Within r2SCAN, InAlMg5 (space group C2/m, monoclinic) (remark: doubtful: it includes the strain energy of another functional's geometry) is found to have an energy of mixing ΔE_mix (reference states: Mg5In2 and Mg5Al2, both in space group C2/m) of -2.068 meV/atom.